Calculated properties

compound & symmetry & case & theory & remark & result \\
\hline
SnTiGe2Te2 & P4mm, no. 99 & +2.4% [001] uniaxial strain & GGA-PBEsol & - & average transverse strain -0.735 % \\
vacancy-ordered double perovskite Rb2SnBr6 & Fm-3m & - & GGA-PBEsol & without LO-TO splitting & highest Γ-point phonon frequency 211 cm-1 \\
TaRuNiZn & #216 & - & HISS & - & lowest ω$_{opt}$(Γ) (< 0 if imaginary) 178.0 cm-1 \\
SrCu$_2$Sn$_2$ & #12 & +2% axial strain in the [001] direction & PET-MAD-S 1.6 (machine-learned potential) & without LO-TO splitting & highest Γ-point phonon frequency 197 cm-1 \\
BaPdSiGe2 & I4mm & +3% biaxial strain in the (100) plane, other dimensions held & HSE & - & electronic DOS in a window of about ±0.2 eV centered on the Fermi energy 0.342 states/eV per atom; strain energy 18.97 meV/atom; average in-plane stress (tensile positive) 4.517 GPa \\
Hf$_3$ZrC & #221 & - & DFT-LDA & - & cell volume per atom 18.1 Å3/atom \\
LiTaPtCd & F-43m & - & rSCAN & - & harmonic mean of the directional hole effective masses 0.423 m₀ \\
LaPdSb & #216 & - & GGA-PBEsol & - & electron effective mass m* 0.42 m₀ \\
NiPtCu$_8$ & #83 & +1.6% biaxial strain in (001), no Poisson relaxation & r²SCAN & without LO-TO splitting & highest Γ-point phonon frequency 233 cm-1 \\
ordered Cd$_{0.75}$Hg$_{0.25}$S$_{0.5}$Te$_{0.5}$ & #156 & -1% axial strain in the [0001] direction & MACE-MPA-0 (machine-learned potential) & without LO-TO splitting & highest Γ-point phonon frequency 248 cm-1 \\
CoNiCuGa2 & P3m1 & - & r²SCAN & - & computed band gap 0.00 eV \\
ScRuRhGa & #216 & - & r²SCAN & - & formation enthalpy -0.77 eV per atom \\